First-principles data

formula & space group & case & theory & remark & result \\
\hline
β-N4Si3 & P6_3/m, hexagonal & chromium at the silicon position, charge +1, spin 1/2, about Cs symmetry & PBEsol on HSE06 geometries & - & summed spin population Σρ(Cr) 0.97 electrons; summed spin population Σρ(N) -0.02 electrons; summed spin population Σρ(Si) 0.05 electrons \\
monoclinic HfO2 & - & vanadium at the hafnium position, net spin 1 μB at charge 0 and 2 μB at charge -1 & HISS & the host also self-traps holes; such barriers missed their lab check, and real ones can be far lower & non-radiative hole-capture barrier by Marcus theory, starting from charge state -1 0.37 eV \\